Within DFT (LDA), monoclinic Cd2In3GaS8 (space group C2) is found to have a directionally averaged hole effective mass (harmonic mean) of 0.452 m_0. a (010)-oriented monoclinic CuInTe2 surface (space group C2/m) (film thickness 8.3 Å) was studied in DFT-PBE, where its mean distance to the closest neighbouring atom equals 2.725 Å, its film thickness measured between the outermost atomic centers equals 6.372 Å and its minimum interatomic distance equals 2.632 Å. Within optB88-vdW, a (11-20)-oriented film of NbSiC2 (around 8 angstroms thick, outermost niobium swapped out for tantalum) is found to have a work function Φ of 4.4 eV. The (110) surface of MgZrRuGa (space group F-43m) (4.5 Å film) was studied in DFT-PBEsol, where its mean distance to the closest neighbouring atom equals 2.592 Å, its film thickness measured between the outermost atomic centers equals 2.768 Å and its minimum interatomic distance equals 2.475 Å. Within DFT-PBE, a (10-10)-oriented hexagonal NbReSi surface (space group P-62m) (film thickness 17.8 Å) is found to have a mean distance to the closest neighbouring atom of 2.528 Å, a film thickness measured between the outermost atomic centers of 16.23 Å and a minimum interatomic distance of 2.366 Å. A (111)-oriented surface of awaruite (Ni3Fe) (film thickness 6.1 Å) was studied in BLYP, where its density of states N(E) averaged over approximately E_F ± 0.2 eV equals 0.913 states/eV per atom, its electron spin polarization in an energy window around E_F equals -68.82 % and its maximum local spin moment equals 2.961 Bohr magnetons. Within DFT (LDA), Sn4S6TeSe (space group Pm) (remark: doubtful: it includes the strain energy of another functional's geometry) is found to have a formation energy referenced to the Pm phases of Sn2S3Se and Sn2S3Te of 2.478 meV atom⁻¹. Within DFT-r2SCAN, a (0001)-oriented phenacite-type Ge3N4 surface (film thickness 4.6 Å) is found to have a surface energy σ of 2.4 J/m². Within DFT (LDA), orthorhombic CoNiIrSi6 (space group Imm2) is found to have a density of states N(E) averaged over approximately E_F ± 0.4 eV of 0.267 states/eV per atom. The (010) surface of CoNiGeSi (space group Pmc21) (11.7 Å film) was studied in PET-OMat-S (machine-learned potential), where its surface energy σ equals 1.9 J/m². The (110) surface of TiCo2Mn (space group Fm-3m) (4.0 Å film) was studied in DFT-r2SCAN (remark: doubtful), where its density of states N(E) averaged over approximately E_F ± 0.2 eV equals 0.798 states/eV per atom, its electron spin polarization in an energy window around E_F equals -37.07 % and its maximum local spin moment equals 3.319 Bohr magnetons. Within RPBE, a (001)-oriented rock-salt InN surface (space group Fm-3m) (film thickness 7.1 Å) is found to have a work function Φ of 4.1 eV. a (100)-oriented tetragonal HfO2 surface (space group P42/nmc) (film thickness 9.0 Å) was studied in DFT-PBEsol, where its E_vac − E_VBM equals 5.1 eV. a (10-10)-oriented AlN surface (film thickness 5.4 Å) was studied in DFT-r2SCAN, where its theoretical smallest direct gap equals 3.162 eV. In experiments on bulk AlN (wurtzite, P63mc), the band gap is 6.2 eV (298 K). Within DFT-PBEsol, a (110)-oriented cubic Fe surface (space group Fm-3m) (film thickness 12.0 Å) (remark: doubtful) is found to have a surface energy σ of 3.6 J/m². In experiments on Fe (phase not stated), the mean surface energy is 1.95 J/m² (crystal-vapour). Within DFT-PBE, tetragonal LaCu2Ge2 (space group I4/mmm) is found to have a density of states N(E) averaged over approximately E_F ± 0.2 eV of 0.288 states/eV per atom.